DFT results

formula, space group, method, remark, result
CsPN2, Fd-3m, HSE06, -, calculated smallest direct gap 4.237 eV
MnHgSe2, R-3m, PBEsol, without LO-TO splitting, top optical phonon 294 cm-1